First-principles data

Calculations on Cs6LiGa4NbS12 (C2, No. 5) with the study of doping limits (r2SCAN, against HSE06's band edges) yield a p-type doping limit above the VBM of 0.85 eV and an E_CBM − E_pin for n-type doping of 0.86 eV.
With r2SCAN+rVV10, we obtain for NaB3C2N2 (010) (Pm, No. 6) (remark: may be polar) a surface energy of 0.5 J/m^2.
Calculations on HfMoB2C (P-6m2, No. 187) with r2SCAN meta-GGA yield a K_0 of 285 GPa.
With r2SCAN+rVV10, we obtain for As2S9 (0001) (R32, No. 155) a surface energy of 0.1 J/m^2.
With r2SCAN meta-GGA, we obtain for Ta4Re3Pd (112) (P4/mmm, No. 123) a surface energy of 2.8 J/m^2.
Calculations on LaCeN3 (010) (Cmcm, No. 63) with r2SCAN meta-GGA yield a workfunction of 3.0 eV.
With r2SCAN+rVV10, we obtain for ordered Ga0.5Al0.5As (Pca21, No. 29) a mass per unit volume of 4.53 g/cm^3, a signed distance to the hull of all other phases (positive above) of 8 meV/atom and an atomisation energy per atom of 3.74 eV/atom.
Calculations on Ga2Mo3O12 (P21/c, No. 14) with r2SCAN+U yield a modulus of elasticity in shear of 32 GPa and a Young's modulus of 69 GPa.